Simulation summary

formula; system; theory; atoms-in-molecules (AIM) charge of the reacting Ru atom at the transition state [e]; atoms-in-molecules (AIM) charge of the reacting C atom at the transition state [e]; atoms-in-molecules (AIM) charge of the reacting H atom at the transition state [e]
bare Ru(0001) surface; "reaction Hf(NMe2)4 → C8H23HfN4* + H* (by C-H scission; Hf(NMe2)4 = tetrakis(dimethylamido)hafnium) at a full inhibitor layer of acetylacetone (enol) (bound by Hacac → C5H7O2* + ½ H2; 2.5 per nm²), less one molecule per cell,, 1.57 nm² cell"; r²SCAN+rVV10; 0.05; 0.30; -0.06